A H–F defect pair (H<sub>i</sub>–F<sub>i</sub>) in wurtzite GaN (total magnetization (μB): 1 for q = +1, 0 for q = 0, metastable minimum for q = 0) was studied in HSE06 (remark: the same atoms are lower as another defect), where its (+/0) defect level above the top of the valence band equals 0.31 eV and its (+/0) defect level below the bottom of the conduction band equals 2.90 eV.
Within PBEsol, the band of the O-H stretch of weakly hydrogen-bonded OH bonded to Si (the higher in wavenumber of 2 such; 2 modes per cell) at the reacting site before the step Mo(CO)6 → Mo(CO)5* + CO on α-cristobalite SiO<sub>2</sub>(101) surface with 4.9 single silanol groups per nm² (cell covering 1.6 square nanometres) is found to have an average length of the bonds undergoing the stretching vibration of 0.979 Å.
N absorbed interstitially just beneath the NiAl(110) surface with Al/Ni termination (5.7 N/nm² adlayer (4 per cell), weakest-bound atom placed in its most stable position at most 2.15 Å beneath the surface, all others adsorbed) was studied in rev-vdW-DF2, where its smallest of the three nitrogen vibration frequencies in the rigid-lattice approximation equals 374 cm⁻¹, its wavenumber ν̃ of the second highest of three localised nitrogen vibrations in a static lattice equals 525 cm⁻¹ and its N local vibrational mode (LVM) frequency, highest of three, host frozen equals 636 cm⁻¹.
An O atom (bonded to 4 Zn at 1.81 to 2.41 Å) in amorphous Ga-Zn-O with Ga:Zn = 1:5 (pristine structure from quench run 7) was studied in HSE06 on r2SCAN geometries (remark: such values missed their lab check; a learned potential made the glass), where its ¹⁷O QCC (C_Q) equals 3.74 MHz.
Within ωB97M(2) with measured sublimation enthalpies, the reaction Co(EtCp)2(g) + 14 O2(g) → Co(s) + 14 CO2(g) + 9 H2(g) (remark: the same calculation in ωB97M-V missed its lab check) is found to have a heat of reaction at 298 K (ΔH) of -56.58 eV.
Hf<sub>0.5</sub>Zr<sub>0.5</sub>O<sub>2</sub>:Gd (Pca2₁, 12.5% cation-site substitution, 3.12% of O sites vacant for charge balance) (-2% biaxial strain relative to the polar phase's (001) plane, lowest-energy orientation for this phase, one Hf<sub>14</sub>Zr<sub>14</sub>Gd<sub>4</sub>O<sub>62</sub> SQS cell) was studied in HSE06 on r2SCAN+rVV10 geometries (remark: not checked against measurements; 4f levels left out), where its top of the occupied states relative to that of the polar orthorhombic Pca2_1 film, anion-aligned equals -0.09 eV and its ΔE<sub>CBM</sub> vs polar Pca21 film (anion alignment) equals -0.14 eV.
Within r2SCAN, F in an interstitial position in tetragonal MoSi<sub>2</sub> (I4/mmm) (alternative low-energy configuration, F coordinated to 1 Si and 2 Mo, 1.07 Å from the closest Si site of the defect-free lattice) (remark: rough, from a coarse k-mesh) is found to have a relaxation volume of 13.6 Å³.
Within HSE06 ΔSCF on r2SCAN+rVV10 geometries, a Zn atom (in CH3Zn; bonded to C, and to Cl of the surface) of reacted ZnMe2 (split into CH3ClZn (with Cl from the slab, with no bond to the surface) and CH3 (on Si)) on Si(100)-(2×1), with one Cl on each dimer atom (coverage 0.85 per nm²) (remark: its lab check passed, but had no case like this; its calibration, in a metal, may not carry over; other products may be lower) is found to have a Zn 2p3/2 binding energy (referenced to the vacuum level of the adsorbate-free surface, calibrated to one measured line) of 1028.56 eV.
Within r2SCAN, Ta solute in hexagonal WC (P-6m2) (chemical-potential range limited by precipitation of the pure elements or by vacancies forming spontaneously, without other compounds as competing phases) (remark: this method missed its lab check) is found to have a W-rich equilibrium activation enthalpy of diffusion via V_W, with its most stable site as the zero of energy of 10.18 eV and a C-rich equilibrium activation enthalpy of diffusion via V_W, with its most stable site as the zero of energy of 9.72 eV.
Within HSE06 at r2SCAN's lattice, interstitial H next to interstitial H in rhombohedral LaAlO3 (R-3c) (charge +2, Ci symmetry, local vibrational mode: the highest of 5, shared by the defect's H and H) is found to have a harmonic vibrational frequency of 3492 cm⁻¹.
the decomposition of the HCl adsorbate to Cl and H adatoms on mixed Al/Ru-terminated RuAl(110) was studied in harmonic transition-state theory on r2SCAN+rVV10//rev-vdW-DF2 (remark: the same calculation in rev-vdW-DF2 missed its lab check on barriers; the saddle is mainly another motion than the bond's breaking; the slab's lower magnetic state isn't used), where its 200 °C forward rate constant, log10(k/s⁻¹) equals 12.8, its 300 °C forward rate constant, log10(k/s⁻¹) equals 12.8, its 400 °C forward rate constant, log10(k/s⁻¹) equals 12.8, its log₁₀(k_−1/s⁻¹), reverse step, per site with θ = 1 for each reacting adsorbate, T = 300 °C equals -2.4 and its log10 of the reaction probability per incident gas molecule at 300 °C equals 0.0.
Within r2SCAN+rVV10, zb-GaN with 2.08% As on the anion sublattice (Ga<sub>48</sub>N<sub>47</sub>As cell at its equilibrium lattice parameters) is found to have an average Bader charge of Ga of 1.64 e, an average Bader charge of N of -1.65 e and an average Bader charge of As of -0.99 e.
Within r2SCAN+rVV10, the reaction SH* → S* + H* (decomposition of an adsorbed fragment; the group's H moves to a surface As atom that is three or more bonds from its site, and its S atom bonds to a surface Al atom that is two bonds from its site) at two bonded surface atoms (Al-SH and As-H) on (110) face of AlAs, otherwise bare (calculated in a cell of 1.36 square nanometers) (remark: this method missed its lab check on barriers; the products lie above the transition state; the saddle covers only part of the step) is found to have an activation energy of 0.51 eV.
Zn2SnO4 (P4122) with Si on 6.25% of the Sn sites (7.7×10²⁰ cm⁻³) (periodic array of neutral dopants, at the undoped r2SCAN lattice, no spin-orbit coupling) was studied in TASK on r2SCAN geometries (remark: not checked against measurements), where its Ω<sub>cell</sub> × rms electron–dopant matrix element M<sub>kk</sub>′ for k and k′ 0.63 Å⁻¹ apart at 1.11 eV from the band edge equals 48 eV Å³.
the reaction acac* + O* → CH3C(O)CHC(CH2)O* + OH* on Ir(100) (acac: acetylacetonate) was studied in r2SCAN+rVV10//rev-vdW-DF2 (remark: not checked against measurements), where its reaction energy with each species adsorbed separately equals -0.80 eV.
the reaction MoCp(CO)2(NO)* → MoCp(CO)2* + NO* on Mo(110) precovered with 9.1 CO per nm² (1.75 nm² of surface per periodic cell) was studied in harmonic transition-state theory on rev-vdW-DF2 (remark: this method missed its lab check on clean surfaces' barriers; the barrier may be too high, as the path starts above the reactants' lowest state; the saddle has no imaginary mode on a rigid slab; a lower path, on which other bonds change too, may exist; any barrier to entering the layer is left out; may be too fast, as any rise to the separated fragments isn't counted), where its log10 of the unblocked reaction probability per gas-surface encounter at 300 °C (no blocking by the layer) equals 0.0.
Within r2SCAN-D4/SMD//B3LYP-D4, the aqueous oxidation of the Si-Sb bond of SiF3-SbH2 (a cluster model of antimony-doped silicon) by H2O2 (3 further explicit waters, etchant at 1 mol/L, multistep oxidation) (remark: this method missed its lab check) is found to have an overall free-energy barrier ΔG‡ (25 °C, largest climb from the reactants or any earlier minimum) of 29.0 kJ mol⁻¹ and a common logarithm of the transition-state theory (TST) rate per bond per second in 1 molar etchant at 25 °C of 7.7.
Ge substituting for Ni in orthorhombic Ni<sub>2</sub>Si (Pnma) (most stable of the symmetry-inequivalent sites, chemical-potential limits from the pure elements or the onset of spontaneous vacancies, other compounds neglected) was studied in optB86b-vdW on r2SCAN geometries (remark: not checked against measurements), where its defect formation energy of dissolved Ge, Ni-rich chemical potentials, bulk Ge reference equals 2.50 eV and its defect formation energy of dissolved Ge, Si-rich chemical potentials, bulk Ge reference equals 1.69 eV.
Within HSE06, a Si–Ca defect pair (Si<sub>Al</sub>–Ca<sub>Al</sub>) in w-AlN (charge +1, spin 1/2, about C1 symmetry, nucleus: Si with 4 N at 1.72 to 1.79 Å, part of the defect, 5.26 Å from the atom with the most spin) (remark: the isotropic part lacks core polarization) is found to have an isotropic ²⁹Si hyperfine parameter A<sub>iso</sub> of 0.01 MHz and a b(²⁹Si) (A∥ = a + 2b) of -0.11 MHz.
loss of the CF<sub>3</sub>C(O)CC(CF<sub>3</sub>)O ligand from adsorbed Rh(CF<sub>3</sub>C(O)CC(CF<sub>3</sub>)O)(CO)<sub>2</sub>, giving Rh(CO)<sub>2</sub>* + CF<sub>3</sub>C(O)CC(CF<sub>3</sub>)O*, on Rh(100) was studied in rev-vdW-DF2 (remark: this method puts whole depositions too far uphill), where its reaction energy with each species adsorbed separately equals -0.46 eV.
Within ωB97X-D3(BJ), the protonolysis reaction ZrHF<sub>3</sub>(g) + H<sub>2</sub>(g) → ZrH<sub>2</sub>F<sub>2</sub>(g) + HF(g) is found to have a 298 K reaction entropy at 1 bar of 23.7 J/(mol K) and a zero-point energy difference (products minus reactants) of 7.8 kJ mol⁻¹.
Within PBEsol, wurtzite Zn<sub>0.67</sub>Mg<sub>0.33</sub>O doped with Na on 8.33% of cation sites and charge-compensated by vacancies on 4.17% of the O sites (σ = 0, Zn<sub>28</sub>Mg<sub>16</sub>Na<sub>4</sub>O<sub>46</sub> SQS (one configuration), lowest path found for P reversal of 48 f.u., no constraint on the path) (remark: not checked against measurements) is found to have a polarization switching barrier of 49.9 meV per formula unit.
An isolated [100] nanowire with a diameter of 0.83 nm, made of cubic AlOs (Pm-3m) (12 atoms per unit cell, composition Al<sub>6</sub>Os<sub>6</sub>) was studied in r2SCAN, where its bond deficit of the ideal cut normalised to the bulk bond count (r<sub>cut</sub> = 3.12 Å) equals 31 % and its undercoordinated atom fraction (as cut, before relaxation) equals 83 %.
Within r2SCAN+rVV10, the band of the symmetric In-O stretch of OH bonded to In and Zr (mixed with the Zr-O stretch of OH bonded to In and Zr; antisymmetric Zn-O stretch of O bonded to two Zn and Zr; one mode per cell) at the reacting site after the step O-ZrCl3* + H2O → O-ZrCl2(OH)* + HCl (earlier: ZrCl4 binds at O-H and loses Cl as HCl) on a-InGaZnO<sub>4</sub> (6.9 OH/nm²) (cell covering 1.2 square nanometres) (remark: such values missed their lab check in r2SCAN+rVV10; one small patch, and a learned potential made the glass; other bonds also changed, which the equation doesn't show; the product may have lower forms; less sure, as it couples to atoms that were held) is found to have a harmonic frequency of 446 cm⁻¹ and a harmonic wavenumber after deuteration (H → D) of 435 cm⁻¹.